First-principles data

rev-vdW-DF2 predicts that CF3C(O)O(ads) → CF3CO(ads) + O(ads) on the Rh(100) surface (remark: this method missed its lab check) has a barrier height from the adsorbed reactant to the transition state of 0.74 eV.
RPBE//rev-vdW-DF2 predicts that BOC(CH3)(CHC(CH3)(O))* → acac* + B* on the Ir(100) surface (acac: acetylacetonate) (remark: the barrier may be too low, as DFT didn't follow the whole path) has a barrier height from the adsorbed reactant to the transition state of 0.98 eV.
optB88-vdW//rev-vdW-DF2 predicts that the reaction Pt(CH3)3(Cp)* → Pt(CH2)(CH3)2(Cp)* + H* on Si-terminated PtSi(011) (axes b < a < c) precovered with 17.7 Pt per nm² (1.58 nm² cell) (remark: the same calculation in rev-vdW-DF2 missed its lab check on clean surfaces' barriers; an adsorbed state may be short-lived; the barrier may be far too high, as the path may not begin at the reactant's lowest pose) has a barrier height from the adsorbed reactant to the transition state of 0.79 eV.
optB88-vdW//rev-vdW-DF2 predicts that the reaction Co(tmeda)Cl2* → CoCl2* + tmeda* on Si-terminated CoSi2(111) (tmeda: tetramethylethylenediamine) (remark: the same calculation in rev-vdW-DF2 missed its lab check) has a barrier height from the adsorbed reactant to the transition state of 0.62 eV.
optB88-vdW//rev-vdW-DF2 predicts that H2O* → OH* + H* on Ru(0001) precovered with 6.9 CH3/nm² (1.02 nm² cell) (remark: the same calculation in rev-vdW-DF2 missed its lab check on clean surfaces' barriers) has a barrier height from the adsorbed reactant to the transition state of 0.59 eV, an E_a,rev (from separately adsorbed products) of 0.87 eV and a transition-state destabilisation relative to the clean surface, both energies referenced to the gas (positive = less stable) of -0.06 eV.
optB88-vdW//rev-vdW-DF2 gives the reaction SiHI3* → SiI3* + H* on Si-terminated hexagonal MoSi2(10-11) (remark: the same calculation in rev-vdW-DF2 missed its lab check; the saddle is mainly another motion than the bond's breaking; further bonds break past the saddle) a barrier height from the adsorbed reactant to the transition state of 0.19 eV and an E_TS relative to the gas-phase reactant of -0.64 eV.
r2SCAN+rVV10//rev-vdW-DF2 gives the reaction Hf(N(CH3)2)3(NH2)(Cp)* → Hf(N(CH3)2)3Cp(NH)* + H* on Hf/N-terminated HfN(100) (remark: the same calculation in rev-vdW-DF2 missed its lab check; only an estimate, as no saddle converged) a barrier height from the adsorbed reactant to the transition state of 1.06 eV.
rev-vdW-DF2 predicts that the reaction Al(CH3CH(CH2)CH3)2Cl* → Al(CH3CH(CH2)CH3)2* + Cl* on Al/Cu-terminated θ-CuAl2(101) (remark: this method missed its lab check) has a barrier height from the adsorbed reactant to the transition state of 0.06 eV and an E_TS relative to the gas-phase reactant of -1.48 eV.